First-principles data

When a missing hafnium atom in hafnium dioxide (space group Pca21, #29) (net spin 0 μB at charge -2 and 1 μB at charge -3, in a metastable form at charge -3) is calculated with DFT-HSE06 (remark: a lower electronic state was found; one charge is never the lowest (negative U); such values missed their lab check), the reorganisation energy λ for q = -2, starting at the q = -3 equilibrium geometry is 2.81 eV.

When a gold-for-silicon substitution in β-silicon nitride (space group P63/m, #176) (net spin 2 μB at charge +1 and 1 μB at charge 0) is calculated with HISS (remark: the spin is unsure; such values missed their lab check), the reorganisation energy λ for q = +1, starting at the q = 0 equilibrium geometry is 0.62 eV, the electron–phonon coupling strength (Huang–Rhys factor) in charge state +1, from the geometry of charge state 0 is 8.3, the accepting-mode phonon energy ħΩ for charge state +1, along the +1/0 configuration coordinate is 62 meV, the reorganisation energy λ for q = 0, starting at the q = +1 equilibrium geometry is 0.71 eV, the electron–phonon coupling strength (Huang–Rhys factor) in charge state 0, from the geometry of charge state +1 is 8.7 and the accepting-mode phonon energy ħΩ for charge state 0, along the +1/0 configuration coordinate is 70 meV.

When a magnesium–tin defect pair (Mg_Si–Sn_Si) in quartz (silicon dioxide) (space group P3221, #154) (net spin 2 μB at charge +2 and 1 μB at charge +1, in a metastable form at charge +1) is calculated with DFT-r2SCAN (remark: it has rearranged away from the named sites; the same atoms are lower as another defect; one charge would lose its carrier to a band; from an extrapolated curve; such values missed their lab check), the reorganisation energy λ for q = +2, starting at the q = +1 equilibrium geometry is 0.84 eV and the electron–phonon coupling strength (Huang–Rhys factor) in charge state +2, from the geometry of charge state +1 is 22.